DFT results

amorphous silicon nitride with 20 at.% incorporated H (SiN:H, simulated as Si44N62H26), one CO molecule, saddle point at a single cell's diffusion bottleneck, whose center is 1.66 Å from the closest atom of the guest-free glass, closest contact d(C–H) = 2.24 Å by r2SCAN+rVV10 (remark: the glass is a bond-switching model; bonds of the glass change; for the intact gas, which may also react with the glass; the gas reacts beyond the saddle) → highest harmonic vibrational wavenumber of the guest in the rigid glass 1980 cm⁻¹, 2nd highest harmonic vibrational wavenumber of the guest in the rigid glass 460 cm⁻¹, rigid-host harmonic frequency ω of guest mode 3 (in descending order of frequency) 360 cm⁻¹, 4th highest harmonic vibrational wavenumber of the guest in the rigid glass 280 cm⁻¹, 5th highest harmonic vibrational wavenumber of the guest in the rigid glass 180 cm⁻¹
vitreous AlN, one Ne atom, most stable site in a single supercell, center 1.57 Å from the nearest unperturbed host atom, shortest guest–host distance d(Ne–Al) = 2.26 Å, static by r2SCAN+rVV10 (remark: a learned potential made the glass; bonds of the glass change; counted from a lower form of the glass) → highest harmonic vibrational wavenumber of the guest in the rigid glass 320 cm⁻¹, 2nd highest harmonic vibrational wavenumber of the guest in the rigid glass 230 cm⁻¹, rigid-host harmonic frequency ω of guest mode 3 (in descending order of frequency) 140 cm⁻¹
borophosphosilicate glass with a 3:2:14 molar ratio of boron to phosphorus to silicon (model composition Si28B6P4O75), one H2 molecule, TS structure at the bottleneck window of one cell, a ring made up of 5 Si, 3 B, 2 P and 10 O, centered 1.93 Å from the nearest atom of the guest-free glass, shortest contact r(H···O) = 2.23 Å by r2SCAN+rVV10 (remark: the glass is a bond-switching model) → highest harmonic vibrational wavenumber of the guest in the rigid glass 4370 cm⁻¹, 2nd highest harmonic vibrational wavenumber of the guest in the rigid glass 770 cm⁻¹, rigid-host harmonic frequency ω of guest mode 3 (in descending order of frequency) 750 cm⁻¹, 4th highest harmonic vibrational wavenumber of the guest in the rigid glass 460 cm⁻¹, 5th highest harmonic vibrational wavenumber of the guest in the rigid glass 430 cm⁻¹
vitreous Si4O5N2, one HF molecule, most stable site in a single supercell, center 2.52 Å from the nearest unperturbed host atom, shortest guest–host distance d(H–O) = 1.62 Å, static by r2SCAN+rVV10 (remark: a learned potential made the glass; for the intact gas, which may also react with the glass) → highest harmonic vibrational wavenumber of the guest in the rigid glass 3370 cm⁻¹, 2nd highest harmonic vibrational wavenumber of the guest in the rigid glass 820 cm⁻¹, rigid-host harmonic frequency ω of guest mode 3 (in descending order of frequency) 750 cm⁻¹, 4th highest harmonic vibrational wavenumber of the guest in the rigid glass 210 cm⁻¹, 5th highest harmonic vibrational wavenumber of the guest in the rigid glass 140 cm⁻¹, 6th highest harmonic vibrational wavenumber of the guest in the rigid glass 60 cm⁻¹
amorphous organosilica (SiCOH) with a quarter of its siloxane linkages replaced by Si-CH2-Si (represented by Si32C16O48H32), one Kr atom, transition-state geometry, one cell's bottleneck, ring composition 10 Si, 3 C, 7 O, center 1.6 Å from the nearest unperturbed host atom, shortest guest–host distance 2.42 Å (Kr–H) by r2SCAN+rVV10 (remark: the glass is a bond-switching model) → highest harmonic vibrational wavenumber of the guest in the rigid glass 170 cm⁻¹, 2nd highest harmonic vibrational wavenumber of the guest in the rigid glass 90 cm⁻¹
organosilicate glass (SiCOH) with one methyl group to each Si (modelled as Si22C22O33H66), one CO molecule, at one cell's lowest site, centred 2.43 Å from the nearest atom of the undisturbed glass, closest contact O to H 2.67 Å, at rest by r2SCAN+rVV10 (remark: the glass is a bond-switching model) → highest harmonic vibrational wavenumber of the guest in the rigid glass 2190 cm⁻¹, 2nd highest harmonic vibrational wavenumber of the guest in the rigid glass 110 cm⁻¹, rigid-host harmonic frequency ω of guest mode 3 (in descending order of frequency) 100 cm⁻¹, 4th highest harmonic vibrational wavenumber of the guest in the rigid glass 90 cm⁻¹, 5th highest harmonic vibrational wavenumber of the guest in the rigid glass 70 cm⁻¹, 6th highest harmonic vibrational wavenumber of the guest in the rigid glass 50 cm⁻¹
H-containing amorphous SiOCN (11 at.% H, simulated as Si40O40N18C10H14), one Ne atom, transition-state geometry, one cell's bottleneck, ring composition 9 Si, 6 N, 3 O, center 1.61 Å from the nearest unperturbed host atom, shortest guest–host distance 1.99 Å (Ne–H) by r2SCAN+rVV10 (remark: the glass is a bond-switching model) → highest harmonic vibrational wavenumber of the guest in the rigid glass 240 cm⁻¹, 2nd highest harmonic vibrational wavenumber of the guest in the rigid glass 140 cm⁻¹
OSG (SiCOH) with two methyl groups per three Si atoms (modeled as Si27C18O45H54), one Kr atom, most stable site in a single supercell, center 3.12 Å from the nearest unperturbed host atom, shortest guest–host distance d(Kr–H) = 3.15 Å, static by r2SCAN+rVV10 (remark: the glass is a bond-switching model) → highest harmonic vibrational wavenumber of the guest in the rigid glass 30 cm⁻¹, 2nd highest harmonic vibrational wavenumber of the guest in the rigid glass 30 cm⁻¹, rigid-host harmonic frequency ω of guest mode 3 (in descending order of frequency) 20 cm⁻¹
vitreous ZrO2, one Ar atom, transition state with closest guest–host pair Ar···O at 2.41 Å, in one cell's bottleneck, bounded by a ring of 5 Zr plus 5 O and centred 0.95 Å from the nearest atom of the glass without the guest by r2SCAN+rVV10 (remark: a learned potential made the glass; bonds of the glass change; a lower path may be missing) → highest harmonic vibrational wavenumber of the guest in the rigid glass 330 cm⁻¹, 2nd highest harmonic vibrational wavenumber of the guest in the rigid glass 190 cm⁻¹
Si32P4O74 supercell representing PSG with Si/P = 8, one Ar atom, TS geometry, bottleneck site of one supercell, within a ring formed by 11 Si, 1 P and 12 O atoms, centred 2.11 Å from the closest atom of the undistorted network, shortest contact Ar···O = 2.59 Å by r2SCAN+rVV10 (remark: the glass is a bond-switching model) → highest harmonic vibrational wavenumber of the guest in the rigid glass 230 cm⁻¹, 2nd highest harmonic vibrational wavenumber of the guest in the rigid glass 130 cm⁻¹
low-density non-crystalline SiO2, one NH3 molecule, most stable site in a single supercell, center 2.32 Å from the nearest unperturbed host atom, shortest guest–host distance d(H–O) = 1.94 Å, static by r2SCAN+rVV10 (remark: the glass is a bond-switching model) → 7th highest harmonic vibrational wavenumber of the guest in the rigid glass 790 cm⁻¹, 8th highest harmonic vibrational wavenumber of the guest in the rigid glass 760 cm⁻¹, 9th highest harmonic vibrational wavenumber of the guest in the rigid glass 370 cm⁻¹, 10th highest harmonic vibrational wavenumber of the guest in the rigid glass 290 cm⁻¹, 11th highest harmonic vibrational wavenumber of the guest in the rigid glass 250 cm⁻¹, 12th highest harmonic vibrational wavenumber of the guest in the rigid glass 210 cm⁻¹
amorphous SiC:H dielectric whose H atomic fraction is 42% (represented by Si40C44H60), one triplet O2 molecule, saddle point at a single cell's diffusion bottleneck, whose center is 1.46 Å from the closest atom of the guest-free glass, closest contact d(O–H) = 2.11 Å by r2SCAN+rVV10 (remark: the glass is a bond-switching model; the search can miss sites where the gas takes an electron or reacts; the gas is partly an ion, which semilocal DFT favours; another electronic state may be lower) → highest harmonic vibrational wavenumber of the guest in the rigid glass 1310 cm⁻¹, 2nd highest harmonic vibrational wavenumber of the guest in the rigid glass 290 cm⁻¹, rigid-host harmonic frequency ω of guest mode 3 (in descending order of frequency) 270 cm⁻¹, 4th highest harmonic vibrational wavenumber of the guest in the rigid glass 220 cm⁻¹, 5th highest harmonic vibrational wavenumber of the guest in the rigid glass 190 cm⁻¹
vitreous HfSiO4, one H2O molecule, transition state with closest guest–host pair H···O at 2.01 Å, in one cell's bottleneck, bounded by a ring of 7 Si plus 7 O and centred 2.25 Å from the nearest atom of the glass without the guest by r2SCAN+rVV10 (remark: a learned potential made the glass; for the intact gas, which may also react with the glass; one of the path's saddles is unconfirmed, so the barrier may be too low; a lower path may be missing) → highest harmonic vibrational wavenumber of the guest in the rigid glass 3790 cm⁻¹, 2nd highest harmonic vibrational wavenumber of the guest in the rigid glass 3680 cm⁻¹, rigid-host harmonic frequency ω of guest mode 3 (in descending order of frequency) 1590 cm⁻¹, 4th highest harmonic vibrational wavenumber of the guest in the rigid glass 650 cm⁻¹, 5th highest harmonic vibrational wavenumber of the guest in the rigid glass 500 cm⁻¹, 6th highest harmonic vibrational wavenumber of the guest in the rigid glass 330 cm⁻¹
fluorinated silica glass (SiOF) at 7 at.% F (simulated as Si36F8O68), one N2 molecule, most stable site in a single supercell, center 3.11 Å from the nearest unperturbed host atom, shortest guest–host distance d(N–F) = 3.07 Å, static by r2SCAN+rVV10 (remark: the glass is a bond-switching model) → highest harmonic vibrational wavenumber of the guest in the rigid glass 2490 cm⁻¹, 2nd highest harmonic vibrational wavenumber of the guest in the rigid glass 120 cm⁻¹, rigid-host harmonic frequency ω of guest mode 3 (in descending order of frequency) 100 cm⁻¹, 4th highest harmonic vibrational wavenumber of the guest in the rigid glass 80 cm⁻¹, 5th highest harmonic vibrational wavenumber of the guest in the rigid glass 60 cm⁻¹, 6th highest harmonic vibrational wavenumber of the guest in the rigid glass 40 cm⁻¹
vitreous Si2N2O, one Ar atom, at one cell's bottleneck, in a ring of 6 Si, 2 N and 4 O atoms, centred 1.97 Å from the nearest atom of the undisturbed glass, closest contact Ar to N 2.38 Å, at the transition state by r2SCAN+rVV10 (remark: a learned potential made the glass) → highest harmonic vibrational wavenumber of the guest in the rigid glass 380 cm⁻¹, 2nd highest harmonic vibrational wavenumber of the guest in the rigid glass 260 cm⁻¹
vitreous Al2SiO5, one Ar atom, TS geometry, bottleneck site of one supercell, within a ring formed by 3 Al, 3 Si and 6 O atoms, centred 1.62 Å from the closest atom of the undistorted network, shortest contact Ar···O = 2.43 Å by r2SCAN+rVV10 (remark: a learned potential made the glass; bonds of the glass change) → highest harmonic vibrational wavenumber of the guest in the rigid glass 320 cm⁻¹, 2nd highest harmonic vibrational wavenumber of the guest in the rigid glass 260 cm⁻¹
amorphous sp²-bonded BN, one Ne atom, at one cell's bottleneck, in a ring of 8 B and 8 N atoms, centred 2.15 Å from the nearest atom of the undisturbed glass, closest contact Ne to N 2.33 Å, at the transition state by r2SCAN+rVV10 (remark: the glass is a bond-switching model) → highest harmonic vibrational wavenumber of the guest in the rigid glass 350 cm⁻¹, 2nd highest harmonic vibrational wavenumber of the guest in the rigid glass 160 cm⁻¹
hydrogenated amorphous silicon carbonitride (a-SiCN:H, 39 at.% H, Si36N22C28H54 cell), one He atom, saddle point at a single cell's diffusion bottleneck, whose center is 1.96 Å from the closest atom of the guest-free glass, closest contact d(He–H) = 2.09 Å by r2SCAN+rVV10 (remark: the glass is a bond-switching model) → highest harmonic vibrational wavenumber of the guest in the rigid glass 290 cm⁻¹, 2nd highest harmonic vibrational wavenumber of the guest in the rigid glass 210 cm⁻¹
hydrogenated amorphous silicon carbonitride (a-SiCN:H, 21 at.% H, Si46N32C26H28 cell), one He atom, transition-state geometry, one cell's bottleneck, ring composition 8 Si, 4 C, 4 N, center 1.65 Å from the nearest unperturbed host atom, shortest guest–host distance 1.86 Å (He–H) by r2SCAN+rVV10 (remark: the glass is a bond-switching model) → highest harmonic vibrational wavenumber of the guest in the rigid glass 530 cm⁻¹, 2nd highest harmonic vibrational wavenumber of the guest in the rigid glass 240 cm⁻¹
amorphous SiOₓ with x = 1.75 (modelled as Si40O70), one H2O molecule, at one cell's lowest site, centred 2.71 Å from the nearest atom of the undisturbed glass, closest contact H to O 2.06 Å, at rest by r2SCAN+rVV10 (remark: the glass is a bond-switching model) → 7th highest harmonic vibrational wavenumber of the guest in the rigid glass 220 cm⁻¹, 8th highest harmonic vibrational wavenumber of the guest in the rigid glass 190 cm⁻¹, 9th highest harmonic vibrational wavenumber of the guest in the rigid glass 150 cm⁻¹
hydrogenated amorphous carbon (a-C:H) with 36% H (modelled as C96H54), one CO molecule, at one cell's lowest site, centred 2.3 Å from the nearest atom of the undisturbed glass, closest contact O to H 2.38 Å, at rest by r2SCAN+rVV10 (remark: the glass is a bond-switching model; for the intact gas, which may also react with the glass) → highest harmonic vibrational wavenumber of the guest in the rigid glass 2130 cm⁻¹, 2nd highest harmonic vibrational wavenumber of the guest in the rigid glass 190 cm⁻¹, rigid-host harmonic frequency ω of guest mode 3 (in descending order of frequency) 180 cm⁻¹, 4th highest harmonic vibrational wavenumber of the guest in the rigid glass 150 cm⁻¹, 5th highest harmonic vibrational wavenumber of the guest in the rigid glass 120 cm⁻¹, 6th highest harmonic vibrational wavenumber of the guest in the rigid glass 70 cm⁻¹
vitreous Al2O3, one N2 molecule, most stable site in a single supercell, center 1.64 Å from the nearest unperturbed host atom, shortest guest–host distance d(N–Al) = 2.45 Å, static by r2SCAN+rVV10 (remark: a learned potential made the glass; bonds of the glass change; for the intact gas, which may also react with the glass) → highest harmonic vibrational wavenumber of the guest in the rigid glass 2460 cm⁻¹, 2nd highest harmonic vibrational wavenumber of the guest in the rigid glass 270 cm⁻¹, rigid-host harmonic frequency ω of guest mode 3 (in descending order of frequency) 240 cm⁻¹, 4th highest harmonic vibrational wavenumber of the guest in the rigid glass 230 cm⁻¹, 5th highest harmonic vibrational wavenumber of the guest in the rigid glass 190 cm⁻¹, 6th highest harmonic vibrational wavenumber of the guest in the rigid glass 140 cm⁻¹
H-containing amorphous SiBCN (8 at.% H, simulated as Si28B24N54C8H10), one H2O molecule, saddle point at a single cell's diffusion bottleneck, whose center is 2.17 Å from the closest atom of the guest-free glass, closest contact d(O–H) = 2.06 Å by r2SCAN+rVV10 (remark: the glass is a bond-switching model; for the intact gas, which may also react with the glass; what the saddle joins is unconfirmed; the barrier is only a lower bound for its path) → 7th highest harmonic vibrational wavenumber of the guest in the rigid glass 260 cm⁻¹, 8th highest harmonic vibrational wavenumber of the guest in the rigid glass 220 cm⁻¹
hydrogenated amorphous Si network (H12Si108) in which 10% of the atoms are H, one NH3 molecule, most stable site in a single supercell, center 2.64 Å from the nearest unperturbed host atom, shortest guest–host distance d(H–H) = 1.87 Å, static by r2SCAN+rVV10 (remark: a learned potential made the glass; bonds of the glass change; counted from a lower form of the glass) → 7th highest harmonic vibrational wavenumber of the guest in the rigid glass 770 cm⁻¹, 8th highest harmonic vibrational wavenumber of the guest in the rigid glass 760 cm⁻¹, 9th highest harmonic vibrational wavenumber of the guest in the rigid glass 410 cm⁻¹, 10th highest harmonic vibrational wavenumber of the guest in the rigid glass 170 cm⁻¹, 11th highest harmonic vibrational wavenumber of the guest in the rigid glass 150 cm⁻¹
H-free amorphous silicon oxycarbide with 9 at.% C (Si42C10O64 model), one N2 molecule, most stable site in a single supercell, center 3.27 Å from the nearest unperturbed host atom, shortest guest–host distance d(N–O) = 3.07 Å, static by r2SCAN+rVV10 (remark: the glass is a bond-switching model; for the intact gas, which may also react with the glass) → highest harmonic vibrational wavenumber of the guest in the rigid glass 2490 cm⁻¹, 2nd highest harmonic vibrational wavenumber of the guest in the rigid glass 120 cm⁻¹, rigid-host harmonic frequency ω of guest mode 3 (in descending order of frequency) 60 cm⁻¹, 4th highest harmonic vibrational wavenumber of the guest in the rigid glass 40 cm⁻¹, 5th highest harmonic vibrational wavenumber of the guest in the rigid glass 40 cm⁻¹